Computed values

1. C_O defect near the interface between amorphous HfO₂ and the amorphous InGa₃Zn₂O₈ beneath it, z = 6.8 Å into amorphous InGa₃Zn₂O₈, with z = 0 at interface 2: TASK (remark: one site in one model; a metastable level in HSE06; includes a wider rearrangement of the stack; the same calculation in HSE06 missed its lab check) defect level (+3/+2) above EV of a-InGa₃Zn₂O₈ 1.12 eV, defect level (+1/0) above EV of a-InGa₃Zn₂O₈ 1.21 eV
2. the reaction CFCCHC(CF2)O* → CF2CCHCCF* + O* on Al/Cu-terminated θ-CuAl2(101): harmonic transition-state theory on r2SCAN+rVV10//rev-vdW-DF2 (remark: the same calculation in rev-vdW-DF2 missed its lab check on barriers) base-10 logarithm of the per-site reverse rate constant in s⁻¹ at 300 °C and unit coverages -3.8
3. amorphous In-Ga-Zn-O (In:Ga:Zn = 1:4:1), Ga atom (bonded to 4 O at 1.82 to 1.88 Å) (the lower in coupling of 2 such), melt-quench model no. 7, without defects: r2SCAN with semicore states (remark: such values missed their lab check; a learned potential made the glass; the sign means little, as η is near 1) C_Q(⁷¹Ga) 15.8 MHz
4. monoclinic (P21/c) ZrO2, clamped to the polar phase's (101) plane at -1% biaxial strain, in its own lowest orientation: HSE06 on r2SCAN+rVV10 geometries (remark: not checked against measurements; the monoclinic phase is strongly distorted) energy difference from the polar Pca2_1 film, E − E_film(Pca2_1) 25.9 meV per formula unit
5. amorphous In-Ga oxide (In:Ga = 1:5), O atom (of a hydroxyl; neighbours Ga at 1.96 Å (which has 5 O), In at 2.13 Å (6 O); H at 0.989 Å; 0.99 Å from the defect) at interstitial H (charge +1; as a hydroxyl; nearest metals Ga at 2.5 Å, Ga at 2.6 Å, In at 2.7 Å, Ga at 3.2 Å and Ga at 3.4 Å): HSE06 ΔSCF on r2SCAN geometries (remark: a learned potential made the glass; includes a lasting rearrangement of the glass; without the cell's charged background, about 0.2 eV higher per unit of positive charge) core-electron binding energy shift ΔCEBE of O 1s from the O mean in the defect-free film 0.50 eV
6. P substituting for Al at the coincidence interface of Al-terminated θ-CuAl2(001) with Ti(0001), one solute atom per 1.08 nm², matched at 3:15 surface cells, rotated by 15°, Ti strained by 0.1% and -3.6%: GGA-PBEsol (remark: not checked against measurements; an idealized interface, with no sites tried inside the Ti; the partner has distorted; may depend strongly on the coverage; the interface was relaxed in a higher electronic state; the solute relaxes over 1 Å off that site) ΔE_seg for the lowest-energy segregation site, bulk CuAl₂ substitutional reference (negative = attractive) -1.38 eV
7. amorphous In-Ga-Zn-O (In:Ga:Zn = 5:1:3), In atom (with a share of the trapped electrons; neighbours O at 2.15, 2.16, 2.35 and 2.35 Å; nearest metal Zn at 2.96 Å; 1.63 Å from the defect) at an O vacancy with one H 3.8 Å away (charge -1; as H on metal; the missing O was bonded to 1 Ga and 2 Zn; the metals nearest to the vacant site are In at 1.6 Å, In at 1.8 Å, Zn at 1.9 Å, Zn at 3.5 Å and In at 3.6 Å): r²SCAN (remark: a learned potential made the glass; it may ionize in a larger cell; metals trap two of the electrons, and in HSE06 such forms are almost never as stable as charge +1) additional s electron count in the atom's sphere compared with its defect-free value 0.15
8. a-InGaZnO₄ (6.9 OH/nm²), O atom (in C6H19N3OTa; bonded to H and Ta) of the adsorbed product of the step O-Ta(NMe2)4* + H2O → O-Ta(NMe2)3(OH)* + HNMe2 (earlier: Ta(NMe2)5 binds at O-H and loses NMe2 as HNMe2), surface coverage 0.86 nm⁻²: PBEsol ΔSCF on r2SCAN+rVV10 geometries (remark: its lab check passed, but had no case like this; one small patch, and a learned potential made the glass; the surface is metastable, as it has a lower form; the product may have lower forms) O 1s core ionization energy (relative to the vacuum level of the surface with no adsorbate, calibrated using one experimental peak) 536.25 eV, O 1s binding energy shift relative to the substrate peak 1.61 eV